DFT results

| compound | system | method | remark | Et − Ev (0/-1), GaN [eV] |
|---|---|---|---|---|
| an N dangling bond (backed by three Ga) with added F near the interface of SiO2 on the polar faces of GaN | 1.1 Å into the GaN from interface 2, the N face, (000-1), of GaN against SiO2 | HISS | one site in one model; a lower structure may be missing; the passivant doesn't stay bonded at the defect; the defect moves or rebonds away from this site; a nearby site is lower; a lower state of another sort isn't counted; the same calculation in HSE06 missed its lab check | 1.49 |